Formula; Symmetry; Theory; Theoretical offset of the absorption onset above the band gap [eV]; E_onset (direct absorption, α = 10/μm) [eV]; Direct absorption coefficient at 589 nm [per μm]; Ideal solar cell efficiency for a 0.5 μm thick absorber with direct absorption only [%]
MgMn5Se6; C2/m; r2SCAN shifted to the HSE06 gap; 0.56; 3.14; 0.00; 6.4
Cu2FeSiSe4; I-42m; r2SCAN shifted to the HSE06 gap; 0.30; 2.57; 0.00; 13.7
Ca3BN3; P63/m; r2SCAN shifted to the HSE06 gap; 0.26; 3.07; 0.00; 10.1
MgTiSn(PO4)3; R3c; r2SCAN+U shifted to the HSE06 gap; 0.49; 5.96; 0.00; 2.2